{"compound": "Y2Si2O7", "space_group": "P21/m, monoclinic", "method": "HSE06", "computed smallest valence-to-conduction band separation at the same k-point [eV]": 7.18, "computed band-gap energy (incl. SOC) [eV]": 7.07}
{"compound": "chalcopyrite AgInSe2", "space_group": "I-42d, tetragonal", "method": "r2SCAN", "computed smallest valence-to-conduction band separation at the same k-point [eV]": 0.39, "experiment": "band gap 1.24 eV (chalcopyrite, 300 K)"}